Computed values

With r²SCAN with HSE06 band edges, we obtain for the point defect v_{Mo} in triclinic MoN3Sr [P1] (on the 1a site, fractional coordinates 0.48, 0.51, 0.98) (remark: further charges may be stable) a (+4/+3) thermodynamic transition level above the valence band edge of 0.06 eV, a (+4/+3) thermodynamic transition level below the conduction band edge of 1.36 eV, a (+3/+2) thermodynamic transition level above the valence band edge of 0.56 eV, a (+3/+2) thermodynamic transition level below the conduction band edge of 0.86 eV, a (+2/+1) thermodynamic transition level above the valence band edge of 0.88 eV and a (+2/+1) thermodynamic transition level below the conduction band edge of 0.54 eV.

With HSE06, we obtain for cubic BiCa2O4(110) [Fd-3m] (top layer a half layer of CaO2, then CaBiO2, from the bulk band edges) a VBM depth below vacuum of 5.17 eV.

Calculations on the neutral point defect v_{Te} in monoclinic CuGaSeTe [Cc] (Te-rich conditions) with r²SCAN+rVV10 yield a defect formation energy without geometry optimisation of 3.77 eV and a change in net magnetisation of 0.0 μ_B.

With r2SCAN, we obtain for full-Heusler Ga2LiRh(111) (top layer Ga, then Rh) an E_vac − E_F of 4.52 eV.

With r2SCAN, we obtain for orthorhombic Ga2O5Sr2(010) [Pbca] (top layer Sr, then a half layer of Sr and O, from the bulk band edges) an electron affinity of -0.40 eV.

Calculations on tetragonal CFTSe(110) [I-42m] (top layer Se, then 2 Cu) with r2SCAN yield an E_vac − E_F of 5.37 eV.

Calculations on vacancy-mediated oxygen diffusion on the nitrogen sublattice in wurtzite aluminum nitride (q = +2) with HSE06 (remark: The guest and the vacancy have formal charges of one sign, so they may repel, and be kept together only by the definition) yield a migration energy in the (0 0 1) plane of 4.61 eV and a highest transition-state energy among solute hops of 4.42 eV.

With r²SCAN with HSE06 band edges, we obtain for the point defect Mn_{Zn} in rhombohedral indium gallium zinc oxide [R3m] a number of unpaired electrons per defect of charge +3 of 2, a number of unpaired electrons per defect of charge +2 of 3, a number of unpaired electrons per defect of charge +1 of 4 and a number of unpaired electrons per defect of charge 0 of 5.

Calculations on the point defect v_{Ge} in monoclinic Ag2CdGeSe3Te [Cm] (defect formation energy minimized over growth conditions) with r²SCAN+rVV10 with HSE06 band edges (remark: further charges may be stable) yield a defect formation energy ΔH_D,q (q = +2, E_F = E_V) of 1.53 eV, a defect formation energy ΔH_D,q (q = +1, E_F = E_V) of 1.81 eV, a defect formation energy ΔH_D,q (q = 0, E_F = E_V) of 2.37 eV, a defect formation energy ΔH_D,q (q = -2, E_F = E_V) of 3.57 eV and a defect formation energy ΔH_D,q (q = -3, E_F = E_V) of 4.71 eV.

Calculations on the point defect I_{Se} in orthorhombic AgRbSe4 [P2_12_12_1] (on the 4a site, fractional coordinates 0.19, 0.86, 0.1) with DD-RSH-CAM yield a (+1/0) thermodynamic transition level above the valence band edge of 0.94 eV, a (+1/0) thermodynamic transition level below the conduction band edge of 1.36 eV, a (0/-1) thermodynamic transition level above the valence band edge of 1.25 eV and a (0/-1) thermodynamic transition level below the conduction band edge of 1.05 eV.

With r²SCAN with HSE06 band edges, we obtain for Pd on Zn's site in ZnPdF6 [R-3] (in the growth that favours it most) (remark: further charges may be stable) a defect formation energy ΔH_D,q (q = +2, E_F = E_V) of -2.79 eV, a defect formation energy ΔH_D,q (q = +1, E_F = E_V) of -1.79 eV and a defect formation energy ΔH_D,q (q = 0, E_F = E_V) of 0.06 eV.

With r²SCAN with HSE06 band edges, we obtain for the point defect v_{Ba} in cubic Ba2GaNbO6 [Fm-3m] a number of unpaired electrons per defect of charge +2 of 0.00, a number of unpaired electrons per defect of charge -1 of 1 and a number of unpaired electrons per defect of charge -2 of 0.00.

Calculations on the (001) surface of alpha-Y2Si2O7 [P-1] (ending in O over O, O and Si, from the bulk band edges) with HSE06 yield a VBM depth below vacuum of 8.06 eV.

With r2SCAN, we obtain for a configurationally random alloy of Y0.625La0.375VO4 [I4_1/amd] a ⟨d_NN(La–O)⟩ of 2.48 angstrom and a ⟨d_NN(Y–O)⟩ of 2.39 angstrom.

With r²SCAN with HSE06 band edges, we obtain for the point defect Cs_{i} in orthorhombic CsOH·2H2O [Pca2_1] a (+1/0) thermodynamic transition level above the valence band edge of 6.31 eV and a (+1/0) thermodynamic transition level below the conduction band edge of 0.12 eV.

With r²SCAN+U, we obtain for monoclinic LaMnO6SrTa(010) [Pc] (top layer O, then O) an E_surf of 1.16 J/m^2.

Calculations on PaO2Br [Cmcm] with r²SCAN+rVV10 yield a Pa–O nearest-neighbor distance of 2.08 angstrom and a Pa–Br nearest-neighbor distance of 2.98 angstrom.

Calculations on the (001) surface of CsNaMoO4·2H2O [P212121] (ending in Na over O) with r2SCAN yield a calculated surface electronic gap of 5.11 eV.

Calculations on hexagonal ScZn2(10-11) [P6_3/mmc] (top layer a half layer of ScZn, then Zn) with r2SCAN yield an E_vac − E_F of 3.72 eV.

With r2SCAN, we obtain for hexagonal DyPPt(0001) [P-6m2] (top layer a half layer of Dy, then PtP) an outward shift δz of outer Dy atoms with respect to mid-slab of -0.42 angstrom.

Calculations on the point defect v_{O} in trigonal barium tetragermanate [P321] (6g site at (0.25, 0.51, 0.33)) with r²SCAN with HSE06 band edges (remark: further charges may be stable; The perfect crystal gains by a distortion that a defect or a carrier set off in another calculation, so it is probably unstable at 0 K, and these numbers are for the undistorted form) yield a (+2/0) thermodynamic transition level above the valence band edge of 2.74 eV and a (+2/0) thermodynamic transition level below the conduction band edge of 2.46 eV.

With r²SCAN with HSE06 band edges, we obtain for In vacancy in Ra2In2O5 [Ima2] (site 4b at 0.25 0.56 0.02, in the growth that favours it most) (remark: further charges may be stable) a defect formation energy ΔH_D,q (q = +3, E_F = E_V) of 2.14 eV, a defect formation energy ΔH_D,q (q = +2, E_F = E_V) of 1.99 eV, a defect formation energy ΔH_D,q (q = +1, E_F = E_V) of 2.23 eV, a defect formation energy ΔH_D,q (q = 0, E_F = E_V) of 2.72 eV, a defect formation energy ΔH_D,q (q = -1, E_F = E_V) of 3.94 eV and a defect formation energy ΔH_D,q (q = -2, E_F = E_V) of 5.56 eV.

Calculations on orthorhombic AgS3Ta [Cmcm] with r2SCAN yield an E_form of -0.80 eV atom⁻¹.

With HSE06, we obtain for a Mg_{Sc}-Si_{Sc} pair in cubic scandia a M_tot (q = +2) of 2 μ_B, a M_tot (q = +1) of 1 μ_B, a M_tot (q = 0) of 0 μ_B and a M_tot (q = -2) of 0 μ_B.

Calculations on the point defect O_{Sb} in marcasite-type ruthenium diantimonide [Pnnm] (defect formation energy minimized over growth conditions) with r²SCAN with HSE06 band edges (remark: further charges may be stable) yield a defect formation energy ΔH_D,q (q = +1, E_F = E_V) of 2.64 eV and a defect formation energy ΔH_D,q (q = -1, E_F = E_V) of 3.85 eV.

With r2SCAN, we obtain for a Si_{Al}-Te_{As} pair in cubic aluminum arsenide an E_rel (lowest found at r = 4.71 Å, q = +2, zero at the nearest pair) of -0.25 eV.

With r²SCAN with HSE06 band edges, we obtain for the point defect v_{La} in double perovskite La2MgO6Pt (remark: further charges may be stable) a (-2/-3) thermodynamic transition level above the valence band edge of 1.05 eV and a (-2/-3) thermodynamic transition level below the conduction band edge of 2.84 eV.

With r²SCAN+rVV10 with HSE06 band edges, we obtain for the point defect Zn_{In} in tetragonal AgInTe4Zn2 [I-42m] (defect formation energy minimized over growth conditions) a defect formation energy ΔH_D,q (q = +1, E_F = E_V) of 1.31 eV, a defect formation energy ΔH_D,q (q = 0, E_F = E_V) of 0.70 eV and a defect formation energy ΔH_D,q (q = -1, E_F = E_V) of 0.76 eV.

With r²SCAN with HSE06 band edges, we obtain for the point defect v_{In} in trigonal In2O9Sc4 [P-3c1] a zero-phonon line for electron capture in charge state -2 of 3.60 eV, a Franck-Condon shift d_FC for capture of an electron by a center of charge -2 of 1.24 eV, an average phonon energy for electron capture in charge state -2 of 62 meV, a lower-bound estimate of the Huang–Rhys parameter S for electron trapping in charge state -2 of 19.9, a classical ΔE_b for nonradiative electron capture at charge -2 of 1.12 eV and a PL peak position for radiative electron capture by the -2 charge state of 2.36 eV.

Calculations on the point defect Cl_{O} in tetragonal yttrium niobate with r²SCAN with HSE06 band edges yield a PL band width W(300 K) for hole capture by the 0 state of 0.63 eV.

Calculations on tetragonal Ba3Sn2(001) [P4_32_12] (top layer Ba, then Sn) with r2SCAN yield an E_surf of 0.59 J/m^2.

Calculations on the (101) surface of Ba2InMoO6 [I4/mmm] (ending in half a plane of In over BaO3) with r²SCAN+U yield an E_surf of 0.67 J/m^2.